First-principles data

compound, case, functional, remark, "log10 of the backward rate constant in s⁻¹ (300 °C, per site at unit coverages)"
H loss from adsorbed SiH2I2 to give SiHI2* and H* on the Ni/Si termination of NiSi(111) after preadsorption of 6.9 Cl atoms nm⁻², 1.16 nm² of surface per periodic cell, harmonic transition-state theory on RPBE//rev-vdW-DF2, "the layer rearranges into a higher form than its reference, and a lower one may exist", 8.9